When a defect pair of tellurium at a substitutional site and oxygen at an interstitial site (Te_Si–O_i) in Si (charge +1, Cs symmetry, local vibrational mode: the 2nd highest of 2, mostly of atoms other than the defect's O) is calculated with HSE06 at r²SCAN's lattice, the harmonic wavenumber (64-site cell, one k-point) is 649 cm-1.
When the band of the C-H stretch of CH3 bonded to N (one mode per cell) at the reacting site after the step O-H* + SiMe3(NMe2) → O-SiMe2(NMe2)* + CH4 on a-SiO2 (4.1 OH/nm²) (cell covering 1.5 square nanometres) is calculated with rev-vdW-DF2 (remark: such values missed their lab check in r2SCAN+rVV10; one small patch, and a learned potential made the glass; the product may have lower forms), the harmonic wavenumber is 2976 cm-1.
We ran PBEsol on the band of the rock of NH2 bonded to Si (mixed with the bend of NH bonded to two Si; 7 modes per cell) at the reacting site before the step N-MoF5* + NH3 → N-MoF4(NH2)* + HF (earlier: MoF6 binds at N-H and loses F as HF; one surface proton had also moved) on β-Si3N4(0001) with 6.0 NH2 and 6.0 NH per nm² (1.5 nm² cell) (remark: such values missed their lab check in r2SCAN+rVV10; less sure, as it couples to atoms that were held) and found that its harmonic wavenumber (intensity-weighted mean) is 836 cm-1.
When a carbon interstitial (C_i) in 4H-SiC (P63mc, no. 186) (4H polytype, charge -1, Cs symmetry, local vibrational mode: the 2nd highest of 4) is calculated with r²SCAN, the harmonic wavenumber is 1052 cm-1 and the harmonic wavenumber (¹³C in place of ¹²C at the defect's C) is 1019 cm-1.
When a defect pair of a zirconium-on-aluminum substitution and hydrogen at an interstitial site (Zr_Al–H_i) in α-Al2O3 (R-3c, no. 167) (charge 0, C3 symmetry, local vibrational mode: the 2nd highest of 2, 2-fold degenerate) is calculated with r²SCAN, the harmonic wavenumber is 1209 cm-1 and the harmonic wavenumber (D in place of the defect's H) is 892 cm-1.
We ran r²SCAN on a defect pair of a vacancy on the oxygen sublattice and hydrogen at an interstitial site (V_O–H_i) in monoclinic HfO2 (P21/c, no. 14) (charge -2, at a 4-fold site of O, C1 symmetry, local vibrational mode: the highest of 3) and found that its harmonic wavenumber is 1504 cm-1 and its harmonic wavenumber (D in place of the defect's H) is 1071 cm-1.